First-principles data

Formula; Space group; Case; Method; Lattice thermal conductivity [W/(m K)]; Isotopically pure lattice thermal conductivity [W/(m K)]; Lattice thermal conductivity in 100 nm grains [W/(m K)]; Lattice thermal diffusivity [mm²/s]; Heat capacity weighted anharmonic linewidth percent of frequency
zinc molybdate; P1̄; T/K = 300; r2SCAN meta-GGA; 1.5; 1.5; 1.3; 0.67; 4.2
Cs₂Al₂O₉P₂; P1̄; T/K = 300; r2SCAN meta-GGA; 1.5; 1.5; 1.4; 0.92; 3.4
β-VO(SO4); Pnma; at 600 K; r2SCAN+U; 2.5; 2.6; 2.3; 0.85; 4.3
K6Si2O7; P21/c; at 300 K; r2SCAN meta-GGA; 1.1; 1.1; 0.98; 0.55; 5.5